Simulation summary

Q: What does PBEsol give for ordered Si2.5Ge0.5N4 in Cc (+6.75% shear, axes [001] and [010])?
A: The ΔE vs. the undeformed cell is 17.88 meV per atom and the shearing stress is 7.749 GPa.

Task: estimate the PBE result for ordered NaTa0.5Nb0.5O3 in R3 (under uniaxial strain of +1.5% in the [0001] direction, other dimensions fixed).
Answer: ΔE vs. the undeformed cell 1.646 meV per atom and axial stress under uniaxial loading (tensile positive) 2.813 GPa